When hexagonal gadolinium copper oxide (GdCuO2) (space group P63/mmc) (biaxial ε∥ = -1%, (0001) plane) is calculated with DFT-PBEsol (remark: without LO-TO splitting), the highest zone-center phonon is 722 cm⁻¹. We ran DFT-PBEsol on rhombohedral barium scandium bismuth oxide (Ba2ScBiO6) (space group R-3) (biaxial ε∥ = -2%, (0001) plane) (remark: doubtful: the cell's symmetry or starting geometry may have kept it from a lower structure) and found that its lowest optical phonon at the zone centre (negative if imaginary) is -74.74 cm⁻¹. We ran rVV10 on trigonal Hf3Se2Te4 (space group P-3m1) and found that its lowest optical phonon at the zone centre (negative if imaginary) is 17.99 cm⁻¹. When tetragonal barium beryllium antimonide (BaBe2Sb2) (space group I4/mmm) is calculated with DFT (r2SCAN), the volume is 24.6 Å³ per atom. When ScGaAlN3 (space group I4mm) (-0.8% uniaxial strain along [001]) is calculated with hybrid DFT (HSE06), the calculated smallest direct gap is 1.983 eV. When TaGaAl2 (space group I4/mmm) is calculated with optB88-vdW, the calculated band gap is 0.00 eV. We ran B3LYP on rhombohedral lead cadmium tin telluride (Pb2CdSnTe4) (space group R-3m) and found that its calculated smallest direct gap is 1.426 eV. We ran PET-OMat-S (machine-learned potential) on tetragonal mercury zinc telluride (HgZn4Te5) (space group I-4m2) (+3.6% [100]/[001] shear strain) and found that its lowest optical phonon at the zone centre (negative if imaginary) is 26.59 cm⁻¹.